formula	system	theory	remark	desorption energy of the etching product [eV]
fluorine-terminated m-HfO₂(1̄11) with a F surface density of 18.3 nm⁻²	reaction Hf(NH2)4* → Hf vacancy + Hf(NH2)4(g) at a top Hf atom (originally bonded to 6 F; already out on the surface, 6.3 Å from its lattice site), for a reconstructed variant of the surface, lateral cell area 1.31 nm²	RPBE//r2SCAN+rVV10	not checked against measurements; the surface has many rebuilt forms, and lower ones may exist; the surface is metastable, as it has a lower form	1.06